Calculated properties

compound	symmetry	case	functional	remark	result
zirconium orthosilicate (ZrSiO4)	I41/amd	La–N complex (LaZr–NO), charge +1, spin 1/2, about C1 symmetry, nucleus: O with 1 Si at 1.61 Å, 1 Zr at 2.17 Å and 1 La at 2.29 Å, 4.84 Å from the atom with the most spin	PBEsol on HSE06 geometries	a lower, rearranged state exists	a_iso(¹⁷O) -4.90 MHz; ¹⁷O anisotropic hfi parameter (A∥ − a)/2 -2.06 MHz; quadrupolar coupling constant χ of oxygen-17 -2.55 MHz; Voronoi spin population of the atom 0.012 electrons
HfO2	Pca21	In on Hf's site, charge -2, spin 1/2, about C1 symmetry, nucleus: O with 3 Hf at 2.05 to 2.14 Å, 2.55 Å from the atom with the most spin	HSE06	this charge is never the stable one; the electron may be partly the host's own	a_iso(¹⁷O) -67.2 MHz; ¹⁷O anisotropic hfi parameter (A∥ − a)/2 -3.88 MHz; quadrupolar coupling constant χ of oxygen-17 -0.87 MHz; EFG asymmetry (Vxx − Vyy)/Vzz 0.69; Voronoi spin population of the atom 0.056 electrons; spin-up minus spin-down s occupation in the atom's PAW sphere 0.007 electrons
HZO (HfZrO4)	Pc	F–Y complex (FO–YZr), polar orthorhombic phase, Hf and Zr in alternate (001) planes, charge +1, spin 1/2, on the O site with 1 Hf and 2 Zr at a mean 2.11 Å, about C1 symmetry, nucleus: O with 2 Hf at 2.05 to 2.29 Å and 1 Zr at 2.17 Å, 2.39 Å from the atom with the most spin	HSE06	a lower, rearranged state exists	a_iso(¹⁷O) -34.7 MHz; ¹⁷O anisotropic hfi parameter (A∥ − a)/2 -42.0 MHz; quadrupolar coupling constant χ of oxygen-17 -4.19 MHz; EFG asymmetry (Vxx − Vyy)/Vzz 0.45; Voronoi spin population of the atom 0.255 electrons; spin-up minus spin-down s occupation in the atom's PAW sphere 0.006 electrons
alpha-quartz silicon dioxide	P3221	Re substitutional on Si (ReSi), charge 0, spin 1/2, about C2 symmetry, nucleus: O with 2 Si at 1.61 to 1.62 Å, 3.47 Å from the atom with the most spin, mean of 2 alike	PBEsol on HSE06 geometries	-	a_iso(¹⁷O) -0.80 MHz; ¹⁷O anisotropic hfi parameter (A∥ − a)/2 -0.33 MHz; quadrupolar coupling constant χ of oxygen-17 -5.23 MHz; Voronoi spin population of the atom 0.001 electrons
m-zirconium oxide	-	Ga–Ti complex (GaZr–TiZr), charge 0, spin 1/2, about C1 symmetry, nucleus: O with 1 Ti at 2.08 Å and 3 Zr at 2.19 to 2.38 Å, 2.47 Å from the atom with the most spin	PBEsol on HSE06 geometries	a lower, rearranged state exists	a_iso(¹⁷O) -15.6 MHz; ¹⁷O anisotropic hfi parameter (A∥ − a)/2 -16.7 MHz; Voronoi spin population of the atom 0.105 electrons
tetragonal strontium titanium oxide	I4/mcm	Mg–H complex (Mg_Ti–H_i), charge 0, spin 1/2, about C1 symmetry, nucleus: O with 2 Ti at 1.95 to 1.98 Å and 3 Sr at 2.61 to 2.77 Å, 2.68 Å from the atom with the most spin	r²SCAN on HSE06 geometries	this charge is never the stable one; some of the distortion may be the host's own; in a test radical the isotropic part was over 25% off the all-electron value	a_iso(¹⁷O) -10.8 MHz; ¹⁷O anisotropic hfi parameter (A∥ − a)/2 -11.2 MHz
4H-silicon carbide	P63mc	Mg–O complex (MgSi–OC), 4H polytype, charge -1, spin 1/2, on the hexagonal site of C and the quasi-cubic site of Si, about Cs symmetry, nucleus: O with 2 Si at 1.75 Å and 1 Mg at 2.05 Å, part of the defect, 2.59 Å from the atom with the most spin	DD-PBE0 on HSE06 geometries	-	a_iso(¹⁷O) -52.8 MHz; ¹⁷O anisotropic hfi parameter (A∥ − a)/2 -2.95 MHz; quadrupolar coupling constant χ of oxygen-17 -4.74 MHz; Voronoi spin population of the atom 0.032 electrons
rock-salt magnesia	-	Li–Na complex (LiMg–NaMg), charge 0, spin 1, about C2v symmetry, nucleus: O with 5 Mg at 2.07 to 2.13 Å and 1 Li at 2.11 Å, 3.02 Å from the atom with the most spin, mean of 2 alike	DD-PBE0 on HSE06 geometries	HSE06, which gave the structure, may spread the hole too far	a_iso(¹⁷O) -5.06 MHz; ¹⁷O anisotropic hfi parameter (A∥ − a)/2 -4.61 MHz; quadrupolar coupling constant χ of oxygen-17 -1.16 MHz; Voronoi spin population of the atom 0.063 electrons
monoclinic gallia	-	Fe–Mg complex (FeGa–MgGa), charge -1, spin 5/2, on the Ga site with 6 O at a mean 2.00 Å and the Ga site with 6 O at a mean 2.00 Å, about C1 symmetry, nucleus: O with 2 Ga at 1.83 to 1.84 Å and 1 Fe at 1.98 Å, 1.98 Å from the atom with the most spin	HSE06	-	a_iso(¹⁷O) -15.7 MHz; ¹⁷O anisotropic hfi parameter (A∥ − a)/2 -1.97 MHz; quadrupolar coupling constant χ of oxygen-17 5.91 MHz; EFG asymmetry (Vxx − Vyy)/Vzz 0.19; Voronoi spin population of the atom 0.100 electrons; spin-up minus spin-down s occupation in the atom's PAW sphere 0.009 electrons
θ-aluminium oxide	C2/m	N–vacancy complex (NO–VO), charge 0, spin 1/2, on the O site with 3 Al at a mean 1.83 Å and the O site with 4 Al at a mean 1.93 Å, about Cs symmetry, nucleus: O with 4 Al at 1.78 to 1.99 Å, 1.78 Å from the atom with the most spin	DD-PBE0 on HSE06 geometries	this charge is never the stable one	a_iso(¹⁷O) -20.6 MHz; ¹⁷O anisotropic hfi parameter (A∥ − a)/2 -3.63 MHz; quadrupolar coupling constant χ of oxygen-17 -1.06 MHz; Voronoi spin population of the atom 0.021 electrons
tetragonal rutile stannic oxide	-	Os substitutional on Sn (OsSn), charge +3, spin 1/2, about D2h symmetry, nucleus: O with 3 Sn at 2.05 to 2.08 Å, 3.61 Å from the atom with the most spin, mean of 4 alike	r²SCAN on HSE06 geometries	in a test radical the isotropic part was over 25% off the all-electron value	a_iso(¹⁷O) -1.16 MHz; ¹⁷O anisotropic hfi parameter (A∥ − a)/2 -0.91 MHz
wurtzite zinc(II) oxide	P63mc	S–vacancy complex (SO–VO), charge +1, spin 1/2, about Cs symmetry, nucleus: O with 4 Zn at 1.93 to 1.99 Å, 3.49 Å from the atom with the most spin, mean of 2 alike	PBEsol on HSE06 geometries	this charge is never the stable one	a_iso(¹⁷O) -17.9 MHz; ¹⁷O anisotropic hfi parameter (A∥ − a)/2 -5.26 MHz; quadrupolar coupling constant χ of oxygen-17 -0.98 MHz; Voronoi spin population of the atom 0.036 electrons
rutile (titania)	-	Tc substitutional on Ti (TcTi), charge 0, spin 3/2, about D2h symmetry, nucleus: O with 2 Ti at 1.94 to 1.96 Å and 1 Tc at 1.99 Å, 1.99 Å from the atom with the most spin, mean of 4 alike	HSE06	-	a_iso(¹⁷O) -0.13 MHz; ¹⁷O anisotropic hfi parameter (A∥ − a)/2 2.53 MHz; Voronoi spin population of the atom 0.086 electrons; p-orbital spin population in the atom's PAW sphere 0.043 electrons
hexagonal La2O3	P-3m1	Al on La's site next to Zr on La's site, charge 0, spin 1/2, about Cs symmetry, nucleus: O with 1 Al at 1.84 Å, 1 Zr at 2.20 Å and 2 La at 2.49 Å, 2.2 Å from the atom with the most spin	r²SCAN on HSE06 geometries	this charge is never the stable one; in a test radical the isotropic part was over 25% off the all-electron value	a_iso(¹⁷O) -9.81 MHz; ¹⁷O anisotropic hfi parameter (A∥ − a)/2 -1.27 MHz
cubic Y2O3	Ia-3	vacancy of O next to a vacancy of Y, charge -2, spin 1/2, on the Y site with 6 O at a mean 2.28 Å, about C1 symmetry, nucleus: O with 4 Y at 2.25 to 2.30 Å, 6.26 Å from the atom with the most spin	PBEsol on HSE06 geometries	-	a_iso(¹⁷O) -11.1 MHz; ¹⁷O anisotropic hfi parameter (A∥ − a)/2 -1.61 MHz; quadrupolar coupling constant χ of oxygen-17 -0.76 MHz; Voronoi spin population of the atom 0.012 electrons
rutile germanium oxide	P42/mnm	Os substitutional on Ge (OsGe), charge 0, spin 1, about D2h symmetry, nucleus: O with 3 Ge at 1.88 to 1.91 Å, 3.93 Å from the atom with the most spin, mean of 8 alike	HSE06	-	a_iso(¹⁷O) -1.27 MHz; ¹⁷O anisotropic hfi parameter (A∥ − a)/2 -0.37 MHz; quadrupolar coupling constant χ of oxygen-17 8.00 MHz; EFG asymmetry (Vxx − Vyy)/Vzz 0.09; Voronoi spin population of the atom 0.003 electrons; p-orbital spin population in the atom's PAW sphere 0.002 electrons